First-principles data

When a Co_Si center in silicon (charge 0, spin 1/2, about C3v symmetry, nucleus: Co with 4 Si at 2.31 to 2.33 Å, part of the defect and with the most spin) is calculated with DD-PBE0 on HSE06 geometries (remark: not checked against measurements; not fully relaxed; may be spin-contaminated), the quadrupole coupling eQVzz/h of ⁵⁹Co is -66.2 MHz.